Simulation summary

transition-state theory on rev-vdW-DF2//r2SCAN+rVV10 predicts that the reaction CoCp(CO)2 → Co(C5H5)(CO)* + CO (CoCp(CO)2 = dicarbonyl(cyclopentadienyl)cobalt) at a full inhibitor layer of bis(dimethylamino)dimethylsilane (bound by SiMe2(NMe2)2 + H* → SiC4H12N* + C2H7N; 2.1 per nm²) on amorphous SiO2 with 4.1 OH per nm² (1.45 nm² cell, gas at 10 Pa) (remark: not checked against measurements; its electronic state is in doubt; one patch of a glass that a learned potential made; the slab has a lower form; with estimated vibrations) has a log10(net TOF / s⁻¹) at 150 °C, without competing reactions of -22.0, a log10(net TOF / s⁻¹) at 250 °C, without competing reactions of -17.9 and a log10(net TOF / s⁻¹) at 350 °C, without competing reactions of -15.0.
transition-state theory on optB88-vdW//r2SCAN+rVV10 predicts that the reaction Ru(EtCp)(NC4H4) → Ru(EtCp)* + NC4H4* (Ru(EtCp)(NC4H4) = (ethylcyclopentadienyl)(pyrrolyl)ruthenium) at a full inhibitor layer of butanethiol (bound by BuSH → C4H9S* + ½ H2; 5.6 per nm²), less one molecule per cell, on pristine (100) surface of TiN (1.78 nm² cell, gas at 10 Pa) (remark: not checked against measurements; from a constrained structure, not a true saddle; the final products' energy is unknown; the reference layer relaxed to a lower form; with estimated vibrations) has a log10(net TOF / s⁻¹) at 150 °C, without competing reactions of -46.7, a log10(net TOF / s⁻¹) at 250 °C, without competing reactions of -38.0 and a log10(net TOF / s⁻¹) at 350 °C, without competing reactions of -32.1.
ωB97M-V//r2SCAN+rVV10 predicts that the reaction O-H* + HfCpCl3 → O-Hf(C5H5)Cl2* + HCl (HfCpCl3 = trichloro(cyclopentadienyl)hafnium) at a full inhibitor layer of acetic acid (bound by AcOH + OH* → C2H3O2* + H2O; 6.7 per nm²), less one molecule per cell, on a-HfO2 with a surface OH coverage of 6.7 per nm² (1.19 nm² cell) (remark: not checked against measurements; a surface atom is drawn up, over an unknown barrier; one patch of a glass that a learned potential made) has a ΔE, separated reactants → adsorbed products of 0.46 eV and a ΔEr for non-interacting reactants going to non-interacting products of 0.81 eV.
transition-state theory on r2SCAN+rVV10 predicts that the reaction C3H7O* → C3H6O + H* at a full inhibitor layer of isopropanol (bound by iPrOH → C3H7O* + ½ H2; 3.4 per nm²) on clean copper (111) surface (1.48 nm² cell) (remark: this method missed its lab check on layers' densities and losses) has a log10(net TOF / s⁻¹) at 150 °C, without competing reactions of 1.7, a log10(net TOF / s⁻¹) at 250 °C, without competing reactions of 4.0, a log10(net TOF / s⁻¹) at 350 °C, without competing reactions of 5.6 and a log10(net TOF / s⁻¹) at 450 °C, without competing reactions of 6.7.
transition-state theory on optB88-vdW//r2SCAN+rVV10 predicts that the reaction MoO2Cl2 → MoOCl2* + O* at a full inhibitor layer of aniline (bound by aniline → C6H6N* + ½ H2; 3.5 per nm²) on (110) face of tungsten with a half monolayer of atomic oxygen adsorbed in threefold hollow positions (2×1 periodicity) (1.70 nm² cell, gas at 10 Pa) (remark: not checked against measurements; from a constrained structure, not a true saddle; the product can fall back, so it assumes a further step that takes 1 s; the top may be a constrained point on the way into the layer; with estimated vibrations) has a log10(net TOF / s⁻¹) at 250 °C, without competing reactions of -11.6, a log10(net TOF / s⁻¹) at 400 °C, without competing reactions of -12.1 and a log10(net TOF / s⁻¹) at 550 °C, without competing reactions of -12.4.
r2SCAN+rVV10 predicts that the reaction Ru(acac)2(CO)2 → Ru(acac)2(CO)* + CO* (Ru(acac)2(CO)2 = bis(acetylacetonato)dicarbonylruthenium) at a full inhibitor layer of bis(dimethylamino)dimethylsilane (bound by SiMe2(NMe2)2 → SiC6H17N2* + ½ H2; 1.9 per nm²), less one molecule per cell, on clean ruthenium (0001) surface (1.57 nm² cell) has a q_Bader of the reacting C atom at the transition state of 0.78 e.